Calculated properties

With GGA-PBEsol, we obtain for beta-W (remark: without LO-TO splitting) an ω_max(Γ) of 254 cm-1. With evGW@r2SCAN, we obtain for BaLaH₅ (barium lanthanum hydride) (C2/c) a theoretical band gap E_g of 3.97 eV. Calculations on ZrNbRu intermetallic (I4mm) with PET-MAD-S 1.6 (machine-learned potential) (remark: without LO-TO splitting) yield an ω_max(Γ) of 256 cm-1. With GGA-PBEsol, we obtain for Sr₂TlInBrCl₅ (P1) a polycrystalline transverse sound velocity of 1.245 km s⁻¹ and an elastic Debye temperature θ_D of 129.7 K. Calculations on ordered Ba₂Si₀.₅Ge₀.₅ (R3̄m) with LDA yield a formation energy per atom of -0.40 eV per atom. Calculations on Na2LiInCl6 (R3) with HSE06+BSE yield an E_B of the lowest-lying direct exciton of 1.702 eV, a photon energy of the first optically allowed exciton resonance of 4.064 eV and a refractive index at 589 nm including excitonic effects of 1.820. With PET-MAD-S 1.6+D3(BJ) (machine-learned potential), we obtain for ordered In₀.₅Al₀.₅Cl₃ (C2) (+0.5% biaxial strain in the (001) plane) a mean atomic volume of 24.5 Å³ per atom. With r²SCAN, we obtain for LiTi₂IO₆ (R3) a directional harmonic mean hole mass ⟨1/m_h*⟩⁻¹ of 0.840 m₀.